Compound & Space group & System & Functional & Remark & Result \\
\hline
ZnSr2SbP & P21/m & Sr vacancy (V(Sr)), on the 2e position, fractional coordinates 0.19, 0.25, 0.4 & r²SCAN+rVV10 with HSE06 band edges & further charges may be stable & E(0/2-) - E_VBM 0.09 eV; E_CBM - E(0/2-) 0.91 eV \\
wurtzite GaN & P63mc & Ga-site Ge next to N-site F (Ge(Ga)–F(N)) & r²SCAN & - & E(3+/+) - E_VBM 0.86 eV \\